Calculated properties

Crystal, Symmetry, Functional, Remark, Excess enthalpy over a mechanical mixture of I-42m AuCuGa2Te4 and I-42m AuCuGa2Se4 [meV atom⁻¹]
Ga2CuAuTe3Se, Cm, WC, doubtful: it includes the strain energy of another functional's geometry, 9.448
Ga2CuAuTe2Se2, C2, WC, doubtful: it includes the strain energy of another functional's geometry, 10.62